DFT results

Within r2SCAN and r2SCAN+rVV10, CaIn₂Se₄ (space group Cccm) is found to have an εs of 14.